{"compound": "perovskite SrHfO3 with 2 Bi for Sr and 1 Sr vacancy in 8 formula units", "system": "lowest arrangement found, stress-free, space group Pm, pseudocubic axes a ≤ b ≤ c, single domain at 0 K and fixed strain", "method": "r²SCAN+rVV10 with PBEsol's Born charges and ε∞", "remark": "this method missed its lab check; the cell is polar, so this may be a frozen ferroelectric's response", "smallest principal value of the zero-frequency dielectric tensor": 25.1, "middle principal value of the diagonalised static permittivity tensor": 35.9, "maximum static dielectric eigenvalue ε_max": 40.3}
{"compound": "hydrolysis of the In–P bond in the InP cluster model In(OH)2(H2O)-PH2 by H2O in aqueous solution", "system": "1 extra explicit H2O, pure water, hydrolysis", "method": "ωB97M-V/SMD//B3LYP-D4", "remark": "this method missed its lab check; includes the metal's uptake of water; the metal may hold too few waters", "ΔG(separated reactants → product complex) at 25 °C [kJ mol⁻¹]": 34.3}
{"compound": "solution-phase equilibrium [La(C2H4NO2)(H2O)8]²⁺ ⇌ [La(C2H4NO2)(OH)(H2O)6]⁺ + H⁺ + H2O (solvent: water)", "system": "ligand, in any protonation state: glycinate", "method": "r²SCAN-D4/SMD//B3LYP-D4 with 12 explicit outer waters", "remark": "the same calculation in ωB97M-V/SMD missed its lab check; the method's mean absolute error on like measurements is 2.6 log units", "pKa (25 °C)": 7.9}
{"compound": "pristine surface of amorphous Al2O3", "system": "C atom (bonded to 2 H, C and Zn) of intact adsorbed ZnEt2, surface coverage 0.90 nm⁻²", "method": "r²SCAN ΔSCF on r²SCAN+rVV10 geometries", "remark": "not checked against measurements; one small patch, and a learned potential made the glass; at best metastable, as a reacted form is lower; a bond of the surface opens", "C 1s core-level shift vs. C bonded to 2 H, C and Zn in gas-phase ZnEt2 [eV]": -0.51, "ΔE_IS(C 1s) relative to C bonded to 2 H, C and Zn in ZnEt2 gas [eV]": 0.43, "final-state (screening) part of the C 1s shift (relative to C bonded to 2 H, C and Zn in gaseous ZnEt2) [eV]": -0.94}
{"compound": "rutile TiO2", "space_group": "P42/mnm, No. 136", "system": "Zn replacing Ti (ZnTi), overall spin moment 1 μB when the defect charge is -1, 0 μB when it is -2", "method": "DD-r²SCAN", "remark": "one charge is never the lowest (negative U); depends on the cell's size; the host also self-traps holes; from an extrapolated curve; such barriers missed their lab check, and real ones can be far lower", "classical hole capture barrier at charge -2 from the configuration coordinate diagram [eV]": 0.17, "Marcus barrier for hole capture in charge state -2 [eV]": 0.17}
{"compound": "W(110)-(2×1)-O with O in threefold hollows at half-monolayer coverage", "system": "band of the Hf-Cl stretch of Cl bonded to Hf and W (mixed with the W-O stretch of O bonded to Hf and two W; one mode per cell) at the reacting site after the step HfCl4 → HfCl3* + Cl*, cell area 1.1 nm²", "method": "rev-vdW-DF2", "remark": "such values missed their lab check in r2SCAN+rVV10; the product may have lower forms", "ν̃_harm [cm^-1]": 300}
{"compound": "non-polar orthorhombic (Pbcn) Hf0.5Zr0.5O2 with C on 3.12% of the anion sites and compensating vacancies on 3.12% of the O sites", "system": "unstressed, disorder represented by a single Hf16Zr16C2O60 quasirandom cell", "method": "r2SCAN meta-GGA", "remark": "not checked against measurements", "relative energy (polar Pca2_1 phase = 0) [meV per formula unit]": 129.1}
{"compound": "α-cristobalite SiO2(101) with 4.9 single silanols per nm²", "system": "reaction O-H* + ZnMe2 → O-ZnMe* + CH4 (first ligand exchange), 1.63 nm² cell", "method": "HSE06-D3(BJ)//r²SCAN+rVV10 with a CCSD(T) cluster correction", "remark": "r2SCAN+rVV10 missed its lab check on barriers", "activation energy from the adsorbed state [eV]": 0.66, "TS energy relative to isolated reactants [eV]": 0.05, "backward activation energy from the adsorbed product complex [eV]": 1.63, "effective activation barrier E_eff (maximum height of any state above any preceding state, desorption included) [eV]": 0.66}
{"compound": "HfO2/SiO2 (La-doped) on Si(001)", "system": "added F atom (bonded to 1 Si at 1.59 Å; 0.9 Å into the amorphous SiO2 from the Si/SiO2 interface at the channel's lower face) at a Si dangling bond (backed by two Si and one O) with added F (charge 0; 0.2 Å into the amorphous SiO2 from the Si/SiO2 interface at the channel's lower face) in a stack", "method": "HSE06 ΔSCF", "remark": "atoms' shifts narrowly missed their lab check; one small model of the interface", "F 1s peak position in binding energy (zero at the Si VBM, one-point experimental calibration) [eV]": 685.24}
{"compound": "vacant Ge site near the boundary between HfO2 and a Ge(001) substrate", "system": "Ge side of interface 1 (upper Ge(001) face adjoining HfO2), depth 3.2 Å, site with 4 Ge neighbors", "method": "HSE06 hybrid DFT", "remark": "one site in one model; includes a wider rearrangement of the stack; not converged with the cell's size; this method missed its lab check", "effective correlation energy U for defect charge q = -1 [eV]": 0.38}
{"compound": "a single Mn adatom on Ru(0001) under 1.5% of biaxial compression", "method": "RPBE", "remark": "not checked against measurements", "adatom migration barrier for hopping in the most favorable direction [eV]": 0.139}
{"compound": "wurtzite AlN alloyed with Ga and Lu at 4.17% and 4.17% of the cation sites, respectively", "system": "fully relaxed, one Al44Ga2Lu2N48 SQS, uniform switching through the layered hexagonal (P6_3/mmc) structure", "method": "r2SCAN meta-GGA", "remark": "not checked against measurements", "switching barrier E_b [meV per formula unit]": 239.6, "energy of the switched state referenced to the as-built state, dopants staying on the same sites [meV per formula unit]": 0.8, "½ΔP on switching, c-axis component [μC/cm2]": 131.8}
{"compound": "Ag segregated at the Σ3 (112)[1-10] symmetric tilt grain boundary in fcc Ir", "system": "Ir substitutional site, 1.4 Å off the boundary plane, 1 solute/0.72 nm²", "method": "r2SCAN meta-GGA", "remark": "this method missed its lab check", "segregation energy relative to a substitutional site in bulk Ir (negative = favorable segregation) [eV]": 0.01}
{"compound": "a 5-atom Sb cluster on hydroxylated monoclinic HfO2(-111), with 2.3 terminal OH and 2.3 bridging OH per nm²", "system": "unreacted with the surface", "method": "r²SCAN+rVV10", "remark": "this method missed its lab check", "ΔE(upright or heaped − flat-lying) [eV]": -1.58}
{"compound": "antipolar orthorhombic (Pbca) ZrO2 doped with 6.25 cat.% Eu, charge-compensated by oxygen vacancies on 1.56% of the O sites", "system": "unstressed, disorder represented by a single Zr30Eu2O63 quasirandom cell", "method": "HSE06 on r²SCAN+rVV10 geometries", "remark": "not checked against measurements; 4f levels left out", "HOMO energy relative to the polar Pca2_1 phase, anion-aligned [eV]": -0.10, "conduction band minimum relative to that of the polar Pca21 phase (aligned at the anions) [eV]": -0.25}
{"compound": "an O vacancy with added 2 H near the interface of amorphous Al2O3 on SnO(001)", "system": "1.1 Å into the amorphous Al2O3 from interface 1", "method": "TASK", "remark": "one site in one model; shallow levels aren't counted", "stable charge state for E_F from E_V to E_C in SnO [e]": 0.00}